{"formula": "m-HfO₂", "case": "(Cuᵢ–Zr_{Hf}) defect complex, charge +1, atom: Zr with 7 O at 2.00 to 2.37 Å and 1 Cu at 2.70 Å, part of the defect", "xc": "DFT-r2SCAN", "net Bader charge on Zr in the ground state [e]": 2.62}
{"formula": "Re substituting for Ru in amorphous Ru₅₀Zr₅₀", "case": "mean of the per-site values", "xc": "RPBE on r2SCAN geometries", "remark": "the same calculation in r2SCAN missed its lab check; a learned potential made the glass; sites were chosen for an easy hop of the host's atom", "Q − Q_self for the vacancy hop, with Ru as the self-diffusing atom (barrier difference less binding) [eV]": 0.25}
{"formula": "Al-for-Ge substitution in suspended single-layer GeS with puckered (phosphorene-like) structure", "xc": "dielectric-dependent range-separated hybrid r2SCAN", "stable charge state at midgap Fermi level [e]": 0.00, "maximum stable charge state [e]": 1, "q_min (stable charge states) [e]": -1}
{"formula": "gas-phase e⁻ + MoCl₅(OC4H8) → [MoCl₅]⁺ + OC4H8 + 2 e⁻", "case": "thf: tetrahydrofuran", "xc": "ωB97M-V//ωB97X-D3(BJ)", "remark": "not checked against measurements; far from the other functionals", "0 K thermochemical threshold energy [eV]": 10.35}
{"formula": "amorphous In-Ga-Zn-O (In:Ga:Zn = 2:1:3)", "case": "O atom (bonded to 2 In and 1 Zn at 1.89 to 2.08 Å), undefected host, quenched structure no. 6", "xc": "HSE06 on r2SCAN geometries", "remark": "such values missed their lab check; a learned potential made the glass", "nuclear quadrupole coupling constant C_Q of ¹⁷O [MHz]": 5.04}
{"formula": "amorphous In-Ga-Zn oxide (In:Ga:Zn = 1:3:6)", "case": "In atom (bonded to 5 O at 2.08 to 2.36 Å), defect-free, quenched sample 6", "xc": "HSE06 on r2SCAN geometries", "remark": "such values missed their lab check, which had only other elements; a learned potential made the glass", "¹¹⁵In quadrupolar coupling constant C_Q [MHz]": 302}
{"formula": "reaction TiCpCl3(g) + 1/2 Si2Cl6(g) + 7/2 H2(g) → TiSi(s) + CpH(g) + 6 HCl(g)", "xc": "ωB97M-V with measured sublimation enthalpies and rev-vdW-DF2's formation energy of the solid", "remark": "this method missed its lab check", "ΔHr at 298 K [eV]": 4.57}
{"formula": "the first intermediate in the aqueous cleavage of the Ge-N bond of GeF3-NHGe(OH)3 (a cluster model of the oxidised surface of a nitride of Ge) by F⁻", "case": "3 further explicit waters, etchant at 1 mol/L, associative path; at this point: adduct", "xc": "B3LYP-D4/C-PCM", "Ge–N distance to the leaving group [Å]": 1.809}